Simulation summary

formula; symmetry; case; functional; average DOS within approximately ±0.2 eV of the Fermi level [states/eV per atom]
TiWS2Se2; P-3m1; at 6 GPa; GFN1-xTB (tight binding); 0.826
Ag1 Cu3 Pt1; R3m, No. 160; lattice parameters set to NiAgCu₃ values; r2SCAN; 0.297